First-principles data

Crystal, Case, Method, Remark, "Mean ICOHP in the starting surface of the rhodium–rhodium back bonds that remain intact, surface Rh subsequently bonded to 1 added N [eV]", "Average back-bond ICOHP to Rh after surface modification (unbroken bonds, surface Rh with 1 added N) [eV]"
"Rh(111) surface carrying 1.3 adsorbed nitrogen atoms per nm², with no termination before adsorption", 0.75 nm² cell, r2SCAN+rVV10, from a provisional projection; its electronic state is in doubt; r2SCAN+rVV10's magnetism here may be an artefact, -1.27, -1.06